Simulation summary

## orthorhombic NbPd$_7$ (No. 69)
HSE06 hybrid DFT results
remark: doubtful
density of states within about 0.4 eV of the Fermi level: 0.374 states/eV per atom

## trigonal PtSeTe (No. 156), Fe substitutional on Pt (site 2 of 4), 25% Fe substitution
rVV10 results
density of states within about 0.4 eV of the Fermi level: 0.560 states/eV per atom
spin polarisation near the Fermi level: -29.76 %
net spin moment of the cell: 1.436 μB
largest spin moment on one atom: 1.567 μB

## trigonal TaNbMo$_2$P$_4$ (No. 156)
N12-SX results
density of states within about 0.4 eV of the Fermi level: 0.312 states/eV per atom

## Hf2InN (R3m), neutral Hf-on-In antisite, 28-atom cell
r2SCAN meta-GGA results
density of states within about 0.4 eV of the Fermi level: 0.402 states/eV per atom

## hexagonal ZrNiAuAl (No. 187), neutral missing Au atom, 32-atom simulation cell
DFT (PBEsol) results
density of states within about 0.4 eV of the Fermi level: 0.555 states/eV per atom

## tetragonal Mg$_2$Au$_2$Ag (No. 127), neutral Mg-on-Ag antisite, 30-atom simulation cell
HSE06 hybrid DFT results
density of states within about 0.4 eV of the Fermi level: 0.257 states/eV per atom

## rhombohedral Nb$_4$W$_3$ (No. 166), Ta substitutional on Nb (next to 5 Nb and 3 W), 1 of 16 replaced
DFT-LDA results
density of states within about 0.4 eV of the Fermi level: 0.854 states/eV per atom

## tetragonal NiAgCu$_5$ (No. 107), neutral Cu-on-Ag antisite, 35-atom simulation cell
r2SCAN meta-GGA results
density of states within about 0.4 eV of the Fermi level: 0.521 states/eV per atom

## tetragonal YGaAl$_2$ (No. 123)
WC results
density of states within about 0.4 eV of the Fermi level: 0.354 states/eV per atom

## Mg5Ag6Al (C2/m)
TM results
density of states within about 0.4 eV of the Fermi level: 0.270 states/eV per atom

## tetragonal LaPt$_2$Zn$_2$ (No. 139), Ga substitutional on Zn, 25% Ga substitution
optB88-vdW results
density of states within about 0.4 eV of the Fermi level: 0.491 states/eV per atom

## trigonal Mg$_3$La$_3$AuIn$_2$ (No. 157), neutral missing La atom, 27-atom simulation cell
TM results
density of states within about 0.4 eV of the Fermi level: 0.894 states/eV per atom